When Cu (Fm-3m) is measured, the work function is 4.5 eV (approximate). Calculations on a (0001)-oriented surface of 4H-Cu (14.5 Å thick layer) with DFT-PBEsol yield a workfunction of 4.94 eV.

With DFT-PBE, we obtain for the (010) surface of IrPtSi2 in P21/m (5.3 Å film) a workfunction of 4.81 eV.

With DFT-PBEsol, we obtain for the (110) surface of Ti2ZnSi in Pmmm (6.7 Å film) a workfunction of 4.34 eV.

Calculations on a (11$\bar{2}$0)-oriented surface of In$_{2}$CO in P$\bar{6}$m2 (5.8 Å thick layer) with DFT-PBEsol yield a workfunction of 4.74 eV.

Calculations on a (010)-oriented surface of MoP$_{2}$ (molybdenum phosphide) in Cmc2$_{1}$ (16.8 Å thick layer) with DFT-PBE yield a workfunction of 4.80 eV.

Calculations on a (010)-oriented surface of Ru$_{2}$PAs in Pmc2$_{1}$ (19.4 Å thick layer) with DFT-PBEsol yield a workfunction of 4.28 eV.

With DFT-r2SCAN, we obtain for the (100) surface of SrPd2P2 in I4/mmm (8.4 Å film) a workfunction of 3.71 eV.

Calculations on the (010) surface of WMoSi4 in Cmmm (7.8 Å film) with RPBE yield a workfunction of 4.34 eV.